First-principles data

r²SCAN run on ZrRu4Ga3 [R-3m] finished: shear modulus = 92 GPa, Young's modulus = 241 GPa
r²SCAN run on Ti₂Mo₄ZnGeC₄ [#187] finished: shear modulus = 110 GPa, Young's modulus = 285 GPa
r2SCAN+D4 run on Rh₂BiSb [#11] finished: energy of formation = -0.37 eV/atom
GGA-PBEsol run on LaRuOsSi₂ [#119] finished: volume = 17.4 Å³/atom
r²SCAN run on CsZnScSe₂S [#63] finished: bulk modulus = 32 GPa
r²SCAN run on MgMn2P2 [P-3m1] finished: shear modulus = 36 GPa, Young's modulus = 91 GPa
r²SCAN run on Co3Si [P63/mmc] finished: net moment = 0.99 μB/atom
r2SCAN+D4 run on Lu₂C [#227] finished: bulk modulus = 81 GPa
r2SCAN+rVV10 run on Cs₂SnTeS₄ [#140] finished: density = 4.35 g/cm³, energy above competing phases = 32 meV/atom, cohesive energy = 3.33 eV/atom
r²SCAN run on TaBe2 [Fd-3m] finished: volume = 11.5 Å³/atom
HSE run on chalcopyrite AgFeSe₂ [#122] finished: theoretical least direct gap = 1.81 eV, theoretical band gap with spin-orbit coupling = 1.67 eV; vs measured: band gap = 0.23 eV (chalcopyrite)
vdW-DF3-opt2 run on CaSbS2F [P4/nmm] finished: elongation of the equilibrium shape = 1, flatness of the equilibrium shape = 1.89, share of the equilibrium shape on its main form of face = 47 %, mean surface energy of the equilibrium shape = 0.40 J/m², formation energy of a 5 nm particle = -1.776 eV per atom, sphericity of the equilibrium shape = 0.84